Calculated properties

Ag12In3Bi (Im-3m, No. 229) | vdW-DF-C09 | density of states within about 0.4 eV of the Fermi level 0.306 states/eV per atom
GeSi3C3Sn (P3m1, No. 156), uniaxial strain ∥ [0001]: -3% | M06-SX | density of states within about 0.4 eV of the Fermi level 0.068 states/eV per atom
RuSi2 (Pnnm, No. 58), using the CoSi2 cell parameters | vdW-DF-C09 | density of states within about 0.4 eV of the Fermi level 0.531 states/eV per atom
Mn4P3 (C2/m, No. 12), using the Mn4As3 cell parameters | DFT-HSE06 | density of states within about 0.4 eV of the Fermi level 0.405 states/eV per atom | spin polarisation near the Fermi level -11.95 % | largest spin moment on one atom 3.826 μB